Calculated properties

Ti₄Co₂AgIn₄ in P2/m, (001) biaxial strain, ε = +1.2%; DFT-r2SCAN; first-shell Ti bond distance (max.): 2.580 Å; perpendicular strain ε⊥ along the (001) normal: -0.904 %
TiMnPdCd in Pmmm, (010) biaxial strain, ε = +1.5%; DFT-PBEsol (remark: doubtful); first-shell Ti bond distance (max.): 2.921 Å; perpendicular strain ε⊥ along the (010) normal: -1.761 %
HfTi₂Zn₂Al₂ in C2/m, (001) biaxial strain, ε = +1.5%; DFT-r2SCAN; first-shell Ti bond distance (max.): 2.966 Å; perpendicular strain ε⊥ along the (001) normal: -0.990 %
Ti₅Pt in Cmmm, under uniaxial strain of +2% in the [010] direction; DFT-r2SCAN; first-shell Ti bond distance (max.): 3.415 Å; average lateral strain: -0.577 %